First-principles data

According to DFT-HSE06, Sr$_{4}$Zn$_{4}$Bi$_{3}$AsF$_{4}$ in I4mm, No. 107 has an energy relative to the composition-weighted average of SrZnBiF and SrZnAsF in their P4/nmm forms of 11.13 meV atom⁻¹.